Calculated properties

ordered MgBr₀.₅I₁.₅ (Pm), sheet, number of layers: 3; DFT-LDA; E_vac − E_CBM 3.13 eV
Mg₆SnO₈ (magnesium tin oxide) (Fm3̄m), Au substitutional on Mg (Au_Mg), 1 of 24 replaced; r2SCAN+rVV10; cell spin magnetic moment 1 Bohr magnetons; largest single-site spin moment (m_max) 0.520 Bohr magnetons
L12 FePt₃, Rh substitutional on Fe (Rh_Fe), 1 of 8 replaced; DFT (PBEsol) (remark: not the ground state); electronic DOS in a window of about ±0.4 eV centered on the Fermi energy 1.093 states/eV per atom; spin polarization near the Fermi level -29.67 %; cell spin magnetic moment 28.85 Bohr magnetons; largest single-site spin moment (m_max) 3.304 Bohr magnetons
intermetallic AlSn₄, (001) film, thickness ≈ 13 Å, In substituted for the outermost Sn; HSE06 hybrid DFT; electronic DOS in a window of about ±0.2 eV centered on the Fermi energy 0.393 states/eV per atom
intermetallic Ag₁₂AlSn₃ (P4/mmm), Au substitutional on Ag (Au_Ag) (site 1 of 5), doped with 4.17% gold; r2SCAN+SOC; electronic DOS in a window of about ±0.4 eV centered on the Fermi energy 0.287 states/eV per atom
Cr₂Ir₃B₅ (chromium iridium boride) (Imm2), neutral antisite Ir on the Cr sublattice (Ir_Cr), relative to the pure elements, supercell of 50 atoms; DFT-LDA (remark: doubtful: it includes the strain energy of another functional's geometry); ΔE_f 0.41 eV
SrAsH(110) (P2₁/m), 15.8-Å-thick slab; DFT (PBEsol); E_vac − E_CBM 3.04 eV
Mg₂BeCdS₄ (magnesium beryllium cadmium sulfide) (R3m); HSE06 hybrid DFT; calculated width of the largest electronic gap close to E_F 3.232 eV; calculated HOMO-LUMO gap 3.232 eV
ScCuOS(100) (P4/nmm), 10.8-Å-thick slab; HSE06 hybrid DFT (remark: doubtful: the cells may differ in a second way, such as a distortion that only some of them made, so their differences needn't come from the stated change); calculated smallest valence-to-conduction band gap at the same k-point 2.688 eV
In₃Al₂PAs₄ (Imm2); N12-SX; calculated smallest valence-to-conduction band gap at the same k-point 1.553 eV
intermetallic HfCoNiIn (F4̄3m); DFT (PBEsol); net magnetic moment μ 0.07 μ_B/atom
molybdenum hemicarbide(101̄0) (P3̄1m), 18.0-Å-thick slab; vdW-DF-cx; work function Φ 4.16 eV [experiment: Mo2C (phase not stated): work function 4.74 eV]
monoclinic dirubidium molybdate, N substitutional on O (N_O) (site 1 of 3), 1 of 16 replaced; DFT-LDA; cell spin magnetic moment 1 Bohr magnetons; largest single-site spin moment (m_max) 0.820 Bohr magnetons
pentamolybdenum trisilicide (C2/c), Fe substitutional on Si (Fe_Si) (next to 8 Mo and 2 Si), 1 of 12 replaced; r2SCAN meta-GGA; electronic DOS in a window of about ±0.4 eV centered on the Fermi energy 0.639 states/eV per atom
intermetallic Nb₃In (P4/mmm); r2SCAN+SOC; electronic DOS in a window of about ±0.2 eV centered on the Fermi energy 0.599 states/eV per atom
intermetallic PuRh₃(111) (Pm3̄m), 9.1-Å-thick slab; HSE06 hybrid DFT; electronic DOS in a window of about ±0.2 eV centered on the Fermi energy 0.921 states/eV per atom
Mg2PbS3 (P-3m1), (11-20) surface, 7.6 Å film; HSE06 hybrid DFT; E_vac − E_CBM 2.95 eV
Nb₂Mn₂Ni₂AlGa (P4̄m2); PET-OMat-S (machine-learned potential); volume per atom 13.5 Å3/atom
Li₂Nb₂Se₃S(112̄0) (P3m1), 6.9-Å-thick slab; DFT (PBEsol); E_vac − E_CBM 4.01 eV
indium orthotantalate(100) (Cmmm), 10.1-Å-thick slab; r2SCAN+D3(BJ)-ATM; E_vac − E_VBM 6.67 eV
ordered W₀.₅Mo₀.₅Rh (Pmm2), neutral missing Mo atom (v_Mo), calculated in a cell of 32 atoms; DFT (PBEsol); electronic DOS in a window of about ±0.4 eV centered on the Fermi energy 0.832 states/eV per atom
NaCl-type hafnium monocarbide, Sn substitutional on Hf (Sn_Hf), 1 of 16 replaced; DFT (PBEsol); substitution energy 5.97 eV
intermetallic LaZrCu (Cmcm); r2SCAN+D3(BJ); electronic DOS in a window of about ±0.2 eV centered on the Fermi energy 0.926 states/eV per atom
Sc₄InAlN₆ (scandium indium aluminum nitride) (Pm), neutral missing Sc atom (v_Sc) (site 1 of 4), relative to the pure elements, supercell of 24 atoms; PET-MAD-S 1.6+D3(BJ) (machine-learned potential); ΔE_f 9.98 eV
MgCdZn₅O₇ (magnesium cadmium zinc oxide) (R3m); r2SCAN0; calculated width of the largest electronic gap close to E_F 2.958 eV; calculated HOMO-LUMO gap 2.958 eV
Sc₅HfN₆ (scandium hafnium nitride) (C2/m), (010) face, 14.2-Å-thick slab; HSE06 hybrid DFT; work function Φ 1.93 eV
intermetallic V₂Pd (Fd3̄m), neutral missing Pd atom (Va_Pd), 24-atom host supercell, V-rich regime; DFT (PBEsol); ΔE_f 3.76 eV
Os2B3 (P63/mmc); DFT (PBEsol); electronic DOS in a window of about ±0.2 eV centered on the Fermi energy 0.158 states/eV per atom
LiBa₂ReN₄ (lithium barium rhenium nitride) (P2₁/m), Lu substitutional on Ba (Lu_Ba) (4-fold site), 1 of 8 replaced; r2SCAN+rVV10; calculated width of the largest electronic gap close to E_F 2.115 eV; calculated HOMO-LUMO gap 0.000 eV
intermetallic CsKIn₂Pb₂ (P4mm); r2SCAN-L (remark: doubtful); electronic DOS in a window of about ±0.4 eV centered on the Fermi energy 0.212 states/eV per atom
W₂MoSiC₄(112̄0) (P3m1), 4.7-Å-thick slab; mTASK; E_vac − E_CBM 3.78 eV
intermetallic W₄Ta₇Mo₅ (P4̄3m); MS-PBEl (remark: doubtful); RI at 193 nm 1.214